Formula	Space group	Functional	Result
monoclinic HfMn₅Rh₆	C2/m	r2SCAN meta-GGA	largest atomic moment 3.87 μB; magnetisation 1.49 T; size of the spin polarisation at Fermi level 55 %; lead of parallel spins over the best other order 12 meV per magnetic atom
tetragonal TlCuF₄	I4/mcm	r2SCAN meta-GGA	largest atomic moment 1.11 μB; magnetisation 0.00 T; lead of parallel spins over the best other order -169 meV per magnetic atom
monoclinic Li₂Mn₃O₂Se₂	P2₁/m	r2SCAN meta-GGA	largest atomic moment 3.92 μB; magnetisation 0.00 T; lead of parallel spins over the best other order -216.7 meV per magnetic atom
rhombohedral Zr₂Fe₃Sn	R-3m	DFT (PBE)	largest atomic moment 1.88 μB; magnetisation 0.51 T; size of the spin polarisation at Fermi level 10 %; lead of parallel spins over the best other order 11 meV per magnetic atom